With PBE0-D3(BJ), we obtain for the gas-phase reaction TaEt3 → TaEt2 + Et (remark: a ground state's spin is unsure) a Ta-C bond distance to the departing ligand in the reactant complex of 2.050 angstrom, a total Wiberg-Mayer bond index to the leaving ligand of 1.05, a relaxed bond stiffness (inverse compliance) of the bond being cleaved of 174 N/m, a q_Bader(leaving ligand) in the reactant of -0.49 e and a vertical electronic dissociation energy (unrelaxed fragments) of 343 kJ mol⁻¹.
Calculations on regular network Si-O bond near the interface of a-SiO2 with an a-ZrO2 overlayer (1.4 Å into the amorphous SiO2 from interface 1, total charge 0, reaction: Si-O + H2 → Si-H + H-O) with RPBE + transition-state theory with a kT/h prefactor (remark: one path at one site in one model; not checked against measurements) yield a common logarithm of the forward rate coefficient in s⁻¹, with zero-point correction, at 125 °C of -37.3 and a common logarithm of the forward rate coefficient in s⁻¹, with zero-point correction, at 400 °C of -16.5.
With HSE06+rVV10 on r2SCAN+rVV10 geometries, we obtain for one rhodium atom on free-standing monolayer 1H-WS2 with oxygen in place of one sulfur of the upper face (at the site where it settles coming from above, 81 atoms per repeat unit of the sheet) a HOMO level, with the atom-side vacuum level as zero of -5.33 eV and a lowest unoccupied eigenvalue aligned to the electrostatic vacuum potential on the atom's side of -3.73 eV.
Calculations on O-assisted acetylacetonate decomposition (acac* + O* → CH3C(O)CHC(CH2)O* + OH*) on Mo(321) (acac: acetylacetonate) with optB88-vdW//rev-vdW-DF2 (remark: not checked against measurements) yield a reaction energy with each species adsorbed separately of 0.20 eV.
With r²SCAN, we obtain for an In atom (bonded to 6 O at 2.12 to 2.25 Å) in non-crystalline In–Ga–Zn oxide with [In]:[Ga]:[Zn] = 1:3:2 (sample 3, generated by quenching, no defect introduced) (remark: such values missed their lab check, which had only other elements; a learned potential made the glass) an indium-115 quadrupolar coupling C_Q of 112 MHz and an asymmetry parameter of the nuclear quadrupole interaction of 0.50.
Calculations on the reaction Zr* + 4 F* + Sn(acac)2(g) → Zr vacancy + ZrF3(acac)(g) + SnF(acac)(g) at a top Zr atom (originally bonded to 6 F) on β-ZrF4(100) (1.54 nm² cell) with r2SCAN+rVV10 (remark: this method missed its lab check on which materials etch) yield an overall reaction energy, normalized per atom removed of 2.99 eV.
With r²SCAN, we obtain for a Zn atom (bonded to 4 O; 3.66 Å from the defect) at interstitial H (charge -1; as H on metal; nearest metals Ga at 1.8 Å, Zn at 1.8 Å, Zn at 2.0 Å, Ga at 2.7 Å and In at 3.5 Å) in amorphous InGaZnO4 (cooled at 270 K/ps) (remark: not checked against measurements; a learned potential made the glass; usually not the lowest form at this charge; without the cell's charged background, about 0.2 eV higher per unit of positive charge; with the core hole its sign may differ) a Zn 1s binding energy shift in the initial-state approximation, relative to the Zn mean in the pristine film of -0.04 eV and a Zn 1s binding energy shift in the initial-state approximation, relative to the same atom without the defect of 0.03 eV.
With RPBE, we obtain for one Cu atom adsorbed on the Ta(110) slab with an applied equibiaxial tensile strain of 3% (remark: not checked against measurements) a ΔE_hop, easy direction of 0.297 eV.
Calculations on the aqueous reaction H3PO4 + H4O7Si4 (SMILES O[Si]12O[SiH]3O[SiH](O[SiH](O3)O1)O2) → H2O + H5O10PSi4 (SMILES O=P(O)(O)O[Si]12O[SiH]3O[SiH](O[SiH](O3)O1)O2) (undissociated species, c = 1 mol/L, pure H2O as implicit solvent only) with r2SCAN-D4/SMD//B3LYP-D4 (remark: checked against only a few measurements) yield a reaction free energy at 25 °C of 18.6 kJ mol⁻¹.
With r2SCAN+rVV10, we obtain for initially bare AlN(10-10), after adsorbing 4.3 F per nm² (0.93 nm² cell) (remark: a rebuilt layer, which a real surface needn't reach; from a provisional projection) an ICOHP_avg,before of retained Al–N back bonds for surface Al that ends up bonded to 1 added F of -5.69 eV and an average Al-N back-bond ICOHP after surface modification (unbroken bonds, surface Al with 1 added F) of -5.75 eV.
With transition-state theory on optB88-vdW//r2SCAN+rVV10, we obtain for bis(acetylacetonato)dicarbonylruthenium adsorbed on a full inhibitor layer of (dimethylamino)trimethylsilane (bound by SiMe3(NMe2) + H* → SiC3H9* + C2H7N; 2.8 per nm²), less one molecule per cell, on a-SiO2 slab with 4.1 surface OH per nm² (A = 1.45 nm², P = 10 Pa) (remark: not checked against measurements; crowded by its periodic images; one patch of a glass that a learned potential made; the slab has a lower form; with estimated vibrations) a base-10 logarithm of the equilibrium fractional coverage of the intact adsorbate at 250 °C, without reactions of -6.1.
Calculations on the gas-phase reaction Ti(N(CH3)2)4 + cyclo[NHSiH2NHSiH2] → Ti(cyclo[NSiH2NHSiH2])(N(CH3)2)3 + HN(CH3)2 (second reactant: a molecular model of a silazane ring of two Si; surface modeled: silicon nitride) with ωB97M-V//ωB97X-D3(BJ) yield a quantum tunnelling correction factor at 100 °C from the Eckart model for the highest transition state of 2.5, a quantum tunnelling correction factor at 200 °C from the Eckart model for the highest transition state of 1.8, a quantum tunnelling correction factor at 300 °C from the Eckart model for the highest transition state of 1.5 and a quantum tunnelling correction factor at 400 °C from the Eckart model for the highest transition state of 1.3.
Calculations on Ta on Al's site in RuAl [Pm-3m] with r²SCAN yield a relaxation volume in a 216-site supercell of 5.4 Å^3, a minimum interatomic distance between the defect atom and Ru of 2.62 angstrom and a Bader charge of the Ta defect atom of 1.43 e.
Calculations on the aqueous cleavage of the Si-C bond of Si(OH)3-CH2OH (a cluster model of a low-k film, as made or after a plasma) by acid hydrolysis with H3O⁺ (1 M etchant, 3 more waters treated explicitly, associative channel, distinct from the lowest-lying path found) with DLPNO-CCSD(T)/CBS//B3LYP-D4 plus ωB97M-V/SMD solvation (remark: this method missed its lab check; probably too high, as the hydronium must stay beside the bond) yield a ΔG‡(25 °C, largest rise from reactants or any earlier minimum) of 203.5 kJ mol⁻¹.
With HSE06-D3(BJ)//r2SCAN+rVV10 with a CCSD(T) cluster correction, we obtain for the etch step (*Si)2(*SiH)SiF + H2O2(g) → (*Si)2SiF(OH) + *SiH(OH) (H2O2 breaking the Si-Si dimer bond) on H-terminated Si(100)-(2×1), one H per dimer atom (1.18 nm² slab cell) (remark: not checked against measurements; other bonds change too) a reaction energy from the separated reactants to the product of -5.38 eV.
Calculations on Mn solute at the (11-22)[1-100] symmetrical tilt grain boundary in hcp Ru (area per solute atom of 0.95 nm²) with PBEsol (remark: only its sign in r2SCAN was checked against measurements) yield a solute-induced change in the work of separation per solute atom in the Rice-Wang model, lowest-energy site on either fracture surface (negative = embrittling) of -0.36 eV.
Calculations on the surface reaction MoO(OH)_ads → MoO_ads + OH_ads on Mo3Si(110), Si termination with optB88-vdW//rev-vdW-DF2 (remark: the same calculation in rev-vdW-DF2 missed its lab check) yield an activation energy from the adsorbed reactant of 0.83 eV.
With harmonic transition-state theory on rev-vdW-DF2, we obtain for the reaction between adsorbed cyclopentadienyl and an adsorbed oxygen atom on iridium (211) giving cyclo[CCHCHCHCH] and OH (both adsorbed) (remark: this method missed its lab check on barriers) a log10(kf/s⁻¹) at 200 °C, per site at unit coverages of -3.6, a log10(kf/s⁻¹) at 300 °C, per site at unit coverages of -0.6, a log10(kf/s⁻¹) at 400 °C, per site at unit coverages of 1.5 and a base-10 logarithm of the per-site reverse rate constant in s⁻¹ at 300 °C and unit coverages of 2.2.
Calculations on Mg/Ta co-substituted AlN in the layered hexagonal phase, kept flat, with cation-site fractions of 25% and 12.5%, respectively (in-plane lattice fixed to that of wurtzite (0001) at 0% biaxial strain, one Al30Mg12Ta6N48 special quasirandom structure) with r2SCAN+rVV10 (remark: the same calculation in HSE06 missed its lab check) yield a calculated energy band gap (counting any defect levels) of 0.93 eV.
With r2SCAN+rVV10//rev-vdW-DF2, we obtain for the decomposition of Ta(N(CH3)2)5* to Ta(N(CH3)2)4* and N(CH3)2* on the silicon-terminated (10-12) surface of TaSi2 (remark: this method puts whole depositions too far uphill) a reaction energy with each species adsorbed separately of -2.38 eV.
With HSE06 on r2SCAN geometries, we obtain for an O vacancy (charge +1) in amorphous In-Zn oxide (In:Zn = 5:1) (remark: not checked against measurements; a learned potential made the glass; such forms are almost never the stable ones; most sites may ionize in a larger cell) an average overall EPR linewidth (standard deviation) from In, Ga and H hyperfine interactions for 10 sites of 326.0 mT, a minimum standard deviation of the full EPR spectrum due to In, Ga and H hyperfine coupling among 10 sites of 193.1 mT, a square root of the second central moment of the full In, Ga and H EPR hyperfine pattern, maximum over 10 sites of 463.2 mT and a 1σ spread over 10 sites in the rms width of the full EPR spectrum due to In, Ga and H hyperfine splittings of 95.1 mT.
With r2SCAN+rVV10, we obtain for an N atom (in ClH7HfN3Si; bonded to H, Si and Hf) of the adsorbed product of the step Hf-N-H* + SiH2Cl2 → Hf-N-SiH2Cl* + HCl (earlier: HfCl4 binds at N-H and loses Cl as HCl, then NH3 replaces the grafted group's Cl with NH2, releasing HCl (three times)) on β-Si3N4 (0001) with surface densities of 6.0 nm⁻² for NH2 and 6.0 nm⁻² for NH (coverage = 0.67/nm2) (remark: the product may have lower forms) a bond distance R(N–H) of 1.01 angstrom, a bond distance R(N–Si) of 1.72 angstrom, a bond distance R(N–Hf) of 2.07 angstrom and a height above the topmost non-hydrogen atom of the adsorbate-free surface of 1.8 angstrom.
Calculations on the gas-phase reaction CH3CH2CH2CH3 → 2 C2H5 with r2SCAN+rVV10//PBE0-D3(BJ) yield a ΔH_298K of reaction of 328.3 kJ mol⁻¹.
Calculations on the aqueous cleavage of the Si-O bond of Si(OSi(OH)3)2F-OSi(OH)3 (a cluster model of SiO2) by water (3 additional explicit water molecules, pure water, associative mechanism) with LC-ωPBE-D3(BJ)/SMD//B3LYP-D4 (remark: this method missed its lab check; in ωB97M-V/SMD it lies below a neighboring minimum, so is no barrier from that side) yield a Gibbs free energy of the first transition state (Si-O bond formation) relative to the separated reactants at 25 °C of 45.2 kJ mol⁻¹.